DFT results

formula	symmetry	system	method	remark	result
cleavage of the Ge-H bond in GeH(GeH<sub>3</sub>)<sub>2</sub>-H (Ge cluster model) by aqueous OH⁻	-	explicit solvation by 6 extra waters, 1 molar etchant, direct channel, not via an adduct	ωB97M-V/SMD//B3LYP-D4	this method missed its lab check; ωB97M-V's barriers for Ge and SiGe are far above those from measured etch rates	ΔE‡_elec(gas) contribution to ΔG‡ (25 °C) 35.3 kJ/mol; continuum solvation term of the activation Gibbs energy ΔG‡ at 25 °C 35.9 kJ/mol; ZPE part of the Gibbs barrier (25 °C) -4.0 kJ/mol; thermal enthalpy correction to ΔG‡ (excluding ZPE) at 25 °C 1.1 kJ/mol; -TΔS term in the Gibbs free energy barrier at 25 °C 48.7 kJ/mol
gaseous TiOF2	-	name: difluorooxotitanium	ωB97X-D3(BJ)	-	Ti–O distance 1.588 Å; r(Ti-F) (center to ligand) 1.796 Å; angle subtended at Ti by two F atoms 127 °; angle between the Ti–F and Ti–O bonds 116 °
fluorinated In<sub>2</sub>O<sub>3</sub>(111) surface of the bixbyite phase at a F coverage of 3.4 nm⁻²	-	ligand transfer F* + SOCl2 → Cl* + SOFCl, which hands Cl to a top In atom (originally bonded to 3 O and 3 F), 1.78 nm^2 surface supercell	transition-state theory on HSE06-D3(BJ)//r2SCAN+rVV10	r2SCAN+rVV10 missed its lab check on barriers; a higher saddle may lie on the way; the barrier may be largely the molecule's release from another site; the products lie above the transition state	log10 of the gas-surface reaction rate per open site in s⁻¹ at 1 Torr and 150 °C, gas phase as the initial state -5.3; log10 of the gas-surface reaction rate per open site in s⁻¹ at 1 Torr and 250 °C, gas phase as the initial state -4.2; log10 of the gas-surface reaction rate per open site in s⁻¹ at 1 Torr and 350 °C, gas phase as the initial state -3.5; base-10 logarithm of the forward rate constant in s⁻¹ at 150 °C, with the adsorbed state as the initial state -3.7; base-10 logarithm of the forward rate constant in s⁻¹ at 250 °C, with the adsorbed state as the initial state -0.6; base-10 logarithm of the forward rate constant in s⁻¹ at 350 °C, with the adsorbed state as the initial state 1.5
alpha-quartz SiO2	P3221	vacancy of O next to interstitial H, charge +1	DFT (r2SCAN)	such values missed their lab check; the frozen core may make Si's shifts 10 to 20% too large	initial-state ΔBE(Si 2p) vs. defect-free crystal (single atom at r = 1.9 Å from defect center) 1.85 eV; initial-state ΔBE(Si 2p) vs. defect-free crystal (single atom at r = 2.6 Å from defect center) 0.05 eV; initial-state ΔBE(Si 2p) vs. defect-free crystal (single atom at r = 3.1 Å from defect center) 0.93 eV; initial-state ΔE<sub>B</sub>(Si 2p), defective minus perfect crystal, for a single atom 3.4 Å from the defect centre (lower signed value of 2 site types there) 0.82 eV; initial-state Si 2p core-level binding energy shift relative to the pristine crystal for an atom 3.4 Å from the defect center (higher value of 2 inequivalent site types at that distance) 0.98 eV; Si 2p ΔBE (initial state, defective minus perfect crystal, 2-atom average at 4.8 Å from the defect center) 1.71 eV
Al at the Σ9 (221)[1-10] symmetric tilt grain boundary in fcc Ir	-	1.13 solute atoms per nm²	DFT (r2SCAN)	this method missed its lab check	segregation energy at the most favorable segregation site, referenced to the lowest-energy bulk Ir site (negative means segregation is favorable) -0.15 eV
wurtzite AlN with Zr on 6.25% of the cation sites and compensating vacancies on 2.08% of the cation sites	-	(0001) film at +2% biaxial strain, one quasi-random Al44Zr3N48 cell	DFT (LDA)	the same calculation in r2SCAN+rVV10 missed its lab check	ε<sub>∞</sub>,⊥ 4.80; ε<sub>zz</sub>^∞ (z ∥ c) 5.04
rock salt MgO	-	B<sub>Mg</sub>–H<sub>i</sub> center, charge state +2	DFT (r2SCAN)	such values missed their lab check, which had only other elements; the frozen core may make Mg's shifts 10 to 20% too large	Mg 2p ΔBE (initial state, defective minus perfect crystal, 2-atom average at 2.8 Å from the defect center) 1.13 eV; magnesium 2p initial-state chemical shift in binding energy, referenced to the perfect lattice and averaged over the 2 atoms in the lower-valued of 2 distinct sets lying 3.0 Å from the centre of the defect 0.66 eV; initial-state Mg 2p core-level binding energy shift relative to the pristine crystal for an atom 3.0 Å from the defect center (higher value of 2 inequivalent site types at that distance) 1.08 eV; Mg 2p ΔBE (initial state, defective minus perfect crystal, 2-atom average at 3.2 Å from the defect center) 1.06 eV
Si(111), with one H on each top Si atom	-	etch step (*Si)GeH2F + HCl(g) → *SiH + GeH2ClF(g) (HCl breaking the last Ge-Si back bond), 1.15 nm² cell	rev-vdW-DF2//r2SCAN+rVV10	r2SCAN+rVV10 missed its lab check on barriers	reaction barrier measured from the adsorbed initial state 1.43 eV; E<sub>TS</sub> (relative to separated reactants) 1.12 eV; activation energy of the reverse reaction starting from the adsorbed products 1.53 eV
gas-phase dissociative electron attachment e⁻ + Mg(allyl)2 → Mg(allyl)⁻ + allyl	-	-	ωB97M-V//ωB97X-D3(BJ)	not checked against measurements	thermochemical onset at 0 K 1.19 eV
Ge	Fd-3m	tensile loading in the [110] direction, uniaxial stress state	HSE06 on r2SCAN geometries	the same calculation in r2SCAN missed its lab check	ideal strength in tension, estimated at the strain where the r2SCAN stress peaks 14.1 GPa
the gas-phase reaction Hf(N(CH3)2)4 + cyclo[NHSiH2NHSiH2] → Hf(cyclo[NSiH2NHSiH2])(N(CH3)2)3 + HN(CH3)2	-	second reactant: a molecular model of a silazane ring of two Si; surface modeled: silicon nitride	ωB97X-D3(BJ)	a structure keeps a stray imaginary mode	ΔS<sub>rxn</sub> at 298 K and 1 bar 8.0 J/(mol K); ΔZPE_rxn 5.7 kJ/mol
non-crystalline In–Ga–Zn oxide with [In]:[Ga]:[Zn] = 2:1:2	-	Ga atom (with a share of the trapped electrons; neighbours O at 1.86, 1.93 and 1.96 Å; nearest metal In at 2.70 Å; 1.8 Å from the defect) at an O vacancy (charge 0; the missing O was bonded to 3 In and 1 Ga; nearest metals Ga at 1.8 Å, In at 2.0 Å, In at 2.4 Å, In at 2.5 Å and Ga at 3.5 Å)	LAK ΔSCF on r2SCAN geometries	not checked against measurements; a learned potential made the glass	Ga 2p BE shift vs. mean Ga BE of the defect-free film -0.25 eV
IrAl	Pm-3m	free-standing 1.82 nm thick (111) film, 21 atomic layers, both faces Al-terminated, 300 K, current along [1-21]	DFT (r2SCAN)	not checked against measurements	ballistic-limit G/W 8.89 G₀/nm; Sharvin conductance per unit cross section G<sub>Sh</sub>/A 0.380 ×10¹⁵ S/m²; ballistic G/A as a fraction of the bulk value 1.23; relative conductivity σ/σ<sub>bulk</sub> (constant-τ approximation, same τ for both) 1.01
atomic I adsorbed on Al-terminated θ-CuAl2(001) precovered with 10.9 F per nm²	-	cell cross-section 1.46 nm^2	RPBE//rev-vdW-DF2	the same calculation in rev-vdW-DF2 missed its lab check on clean surfaces; the surface itself rearranges; the layer has a lower arrangement that the search missed; the search may have missed a lower arrangement of the layer; may include a further rebuilding of the surface	binding energy to the surface (negative if bound) -2.56 eV; ΔE<sub>ads</sub> relative to the clean surface (positive = weaker adsorption) -0.18 eV
rutile GeO<sub>2</sub>	P4<sub>2</sub>/mnm	F<sub>O</sub>, charge +1, atom: Ge with 5 O at 1.81 to 1.88 Å and 1 F at 2.02 Å, 2.0 Å from the defect	HSE06 ΔSCF on r2SCAN geometries	such values missed their lab check	ΔBE(Ge 2p) vs. defect-free bulk 0.74 eV
gas-phase reaction HfI4 + cyclo[OSiH2OSiH2OSiH2] → Hf(OSiH2OSiH2OSiH2I)I3	-	second reactant: a molecular model of a siloxane ring of three Si; surface modeled: silica	ωB97M-V//ωB97X-D3(BJ)	-	Eckart tunneling coefficient of the highest-lying transition state at 100 °C 1; Eckart tunneling coefficient of the highest-lying transition state at 200 °C 1; Eckart tunneling coefficient of the highest-lying transition state at 300 °C 1; Eckart tunneling coefficient of the highest-lying transition state at 400 °C 1
amorphous In-Ga-Zn oxide (In:Ga:Zn = 4:1:1)	-	O atom (bonded to 1 In, 1 Ga and 1 Zn at 1.87 to 2.12 Å), defect-free, quenched sample 1	DFT (r2SCAN)	such values missed their lab check; a learned potential made the glass	C_Q (e²qQ/h) of ¹⁷O 4.01 MHz; asymmetry η<sub>Q</sub> of the quadrupole coupling tensor 0.83
non-crystalline In–Ga–Zn oxide with [In]:[Ga]:[Zn] = 1:1:4	-	In atom (neighbours O at 2.04, 2.14, 2.15, 2.18 and 2.19 Å; nearest metal Zn at 3.13 Å), quenched sample no. 3, free of defects	LAK ΔSCF on r2SCAN geometries	not checked against measurements; a learned potential made the glass	In 3d BE shift vs. mean In BE of the defect-free film -0.24 eV
the gas-phase dissociation ZnH(NH2) → ZnH + NH2	-	-	CCSD(T)//ωB97X-D3(BJ)	not checked against measurements	bond dissociation energy D_0 3.74 eV
Co	P6<sub>3</sub>/mmc	freestanding (10-10) thin film (t = 0.43 nm), 4 atomic planes, top and bottom Co-terminated and truncated 0.71 Å above the next plane, [0001] transport at 300 K	r2SCAN on rescaled PBEsol geometries	not checked against measurements	width-normalized ballistic conductance at ΔE<sub>F</sub> = -0.2 eV 4.89 G₀/nm; width-normalized ballistic conductance at ΔE<sub>F</sub> = -0.1 eV 5.12 G₀/nm; width-normalized ballistic conductance at ΔE<sub>F</sub> = +0.1 eV 6.33 G₀/nm; width-normalized ballistic conductance at ΔE<sub>F</sub> = +0.2 eV 6.64 G₀/nm
zinc blende GaAs	F-43m	Ru<sub>Ga</sub>, total magnetization (μB): 0 for q = +1, 1 for q = 0	HISS	this method missed its lab check	trap level E<sub>t</sub> − E<sub>v</sub> (1+/0) 0.61 eV; trap depth E<sub>c</sub> − E<sub>t</sub> (1+/0) 1.10 eV
amorphous HfO<sub>2</sub> with 6.7 OH per 100 Å² of surface	-	reaction [C5H7O2]* + Ru(tmm)(CO)3 → [C5H7O2]Ru(tmm)(CO)2* + CO (Ru(tmm)(CO)3 = tricarbonyl(trimethylenemethane)ruthenium) at a full inhibitor layer of acetylacetone (enol) (bound by Hacac + OH* → C5H7O2* + H2O; 3.3 per nm²), less one molecule per cell,, at a gas pressure of 10 Pa, in a 1.19 nm² simulation cell	transition-state theory on optB88-vdW//r2SCAN+rVV10	not checked against measurements; an unconfirmed saddle; one patch of a glass that a learned potential made; with estimated vibrations	Arrhenius activation energy referenced to the adsorbed state at 250 °C 2.05 eV; log10 k<sub>fwd</sub> (k<sub>fwd</sub> in s⁻¹, adsorbed reactant) at 250 °C -6.6; log10 k<sub>r</sub> (reverse reaction, k<sub>r</sub> in s⁻¹) at 250 °C 5.1; log10 of the reaction probability at 250 °C -18.8
non-crystalline In–Ga–Zn oxide with [In]:[Ga]:[Zn] = 2:1:1	-	Ga atom (bonded to 5 O; to 4 O without the defect; 3.09 Å from the defect) at interstitial H (charge -1; as a hydroxyl; nearest metals Ga at 2.4 Å, In at 2.5 Å, In at 2.6 Å, Zn at 2.7 Å and In at 3.0 Å)	DFT (r2SCAN)	not checked against measurements; a learned potential made the glass; it may ionize in a larger cell; metals trap two of the electrons, and in HSE06 such forms are almost never as stable as charge +1; without the cell's charged background, about 0.2 eV higher per unit of positive charge; with the core hole its sign may differ	Ga 1s binding energy shift in the initial-state approximation, relative to the Ga mean in the pristine film 0.14 eV; initial-state Ga 1s core-level binding energy shift relative to the same atom in the defect-free structure 0.00 eV
gaseous Si(CH3)3(N(CH3)2)	-	10 Pa in N<sub>2</sub> diluent (100 Pa)	unimolecular rate theory on CCSD(T)//PBE0-D3(BJ)	the same calculation in ωB97M-V missed its lab check on main-group rates; faster routes may be missing	log10 of an upper bound on the summed rates of all one-step unimolecular decomposition channels in s⁻¹ at 100 °C -29.4; log10 of an upper bound on the summed rates of all one-step unimolecular decomposition channels in s⁻¹ at 200 °C -19.0; log10 of an upper bound on the summed rates of all one-step unimolecular decomposition channels in s⁻¹ at 300 °C -12.3; log10 of an upper bound on the summed rates of all one-step unimolecular decomposition channels in s⁻¹ at 400 °C -7.5; T(k<sub>tot</sub>,upper = 0.01 s⁻¹) for one-step unimolecular decomposition 570 °C
SiFI<sub>2</sub>(ads) → SiFI(ads) + I(ads) on Si-terminated Mo<sub>3</sub>Si(110)	-	-	r2SCAN+rVV10//rev-vdW-DF2	the same calculation in rev-vdW-DF2 missed its lab check	energy barrier for the surface reaction from the adsorbed initial state 0.23 eV
interfacial H at coincident Mo(110)/w-AlN(000-1) (N-terminated)	-	area per solute 0.84 nm², supercell with 6:5 surface cells, rotation angle 19.5°, in-plane strains in AlN of 1.4% and -0.6%	DFT (r2SCAN)	this method missed its lab check; an idealized interface, with no sites tried inside the AlN	Rice-Wang embrittlement energy per solute atom, signed negative for embrittlers and positive for cohesion enhancers, solute ending up on the Mo fracture surface -0.81 eV; change in ideal work of separation per area, solute remaining on the Mo surface -0.15 J/m2
Re at the Σ13 (510)[001] symmetric tilt grain boundary in bcc Mo	-	one solute atom per 0.76 nm²	DFT (PBEsol)	the same calculation in r2SCAN missed its lab check	minimum segregation energy over all sites, relative to a substitutional site in bulk Mo (negative if bound) -0.26 eV
H<sub>2</sub>PO<sub>4</sub>⁻-induced splitting of TaO(OH)<sub>2</sub>-OTaO(OH)<sub>2</sub> (Ta<sub>2</sub>O<sub>5</sub> model cluster) at its Ta–O bond under aqueous conditions	-	extra explicit waters: 3, etchant: 1 M, path: new group binds to the metal first	ωB97M-V/C-PCM//B3LYP-D4	this method missed its lab check; rough, as its top isn't a saddle; the metal has fewer neighbors than in many solids, so may react far more easily than its film; the metal may hold too few waters; ωB97M-V's barriers on metals are below measured ones; forms with a further bridge, which can be much lower, were left out	overall free-energy barrier ΔG‡ (25 °C, largest climb from the reactants or any earlier minimum) 93.7 kJ/mol; log10 of the Eyring rate constant per bond (s⁻¹) at 25 °C and 1 M etchant -3.6
low-density non-crystalline InGaZnO<sub>4</sub> (mass density 5.24 g/cm³)	-	Zn atom (bonded to 4 O; 2.52 Å from the defect) at interstitial H (charge -1; as a hydroxyl; nearest metals Ga at 2.4 Å, Zn at 2.5 Å, Ga at 3.1 Å, Ga at 3.6 Å and Zn at 3.6 Å)	HSE06 on r2SCAN geometries	such values missed their lab check; a learned potential made the glass; it may ionize in a larger cell; metals trap two of the electrons, and in HSE06 such forms are almost never as stable as charge +1; includes a lasting rearrangement of the glass	nuclear quadrupole coupling constant C_Q of ⁶⁷Zn 20.6 MHz
bare (0001) β-Si<sub>3</sub>N<sub>4</sub>	-	C atom (in C3H9Si; bonded to 3 H and Si; C-Si 1.86 Å) of the adsorbed product of the step SiMe3(NMe2) → SiMe3* + NMe2*, 0.67 nm⁻² coverage	HSE06 ΔSCF on r2SCAN+rVV10 geometries	not checked against measurements; the surface is metastable, as it has a lower form; the product may have lower forms	ΔBE(C 1s) vs. C bonded to 3 H and 1 Si in Me3SiNMe2(g) -0.52 eV
ordinary near-interfacial Si-Si bond in atomistic model 3 of SiO<sub>2</sub> on a Si(001) substrate	-	1.6 Å deep in Si, measured from interface 1	DFT (r2SCAN)	one site in one model; shallow levels aren't counted	most stable charge state over the full Si bandgap 0.00 e
TaSi<sub>2</sub>	P6<sub>2</sub>22	Ru<sub>Si</sub>	PBEsol on r2SCAN geometries	not checked against measurements	solution energy of Ru relative to bulk Ru and bulk Si 1.64 eV